Computed values

With ωB97M-V//r2SCAN+rVV10, we obtain for gaseous AlF(OCH3)2 (remark: only r2SCAN+rVV10 has a lab check's verdict) a dimerisation energy (per dimer, negative if bound) of -2.99 eV.

With r2SCAN+rVV10, we obtain for gaseous GaH2F a dimerisation energy (per dimer, negative if bound) of -1.85 eV.

With RPBE//r2SCAN+rVV10, we obtain for gaseous InH3 (remark: only r2SCAN+rVV10 has a lab check's verdict) a dimerisation energy (per dimer, negative if bound) of -0.81 eV.